{"compound": "Pr₃Au₃Bi₄", "space_group": "I-43d", "system": "600 K", "method": "r2SCAN+rVV10", "50% thermal conductivity accumulation frequency at 100 nm grain size [cm⁻¹]": 28, "90% thermal conductivity accumulation frequency at 100 nm grain size [cm⁻¹]": 61}
{"compound": "SrVTeO6", "space_group": "P312", "method": "r2SCAN and HSE06", "ε∞": 3.66, "ionic dielectric constant": 8.16, "index of refraction": 1.91, "birefringence Δn": 0.293, "reflectance in the transparent region below the gap": 0.098, "electronic polarizability volume [Å³ per formula unit]": 13.9}
{"compound": "RaFe₂Se₄", "space_group": "I4/m", "system": "600 K", "method": "r2SCAN+rVV10", "50% thermal conductivity accumulation frequency at 100 nm grain size [cm⁻¹]": 85, "90% thermal conductivity accumulation frequency at 100 nm grain size [cm⁻¹]": 271}
{"compound": "Ge₂S₃", "space_group": "Pnma", "system": "600 K", "method": "r2SCAN+rVV10", "50% thermal conductivity accumulation frequency at 100 nm grain size [cm⁻¹]": 72, "90% thermal conductivity accumulation frequency at 100 nm grain size [cm⁻¹]": 151}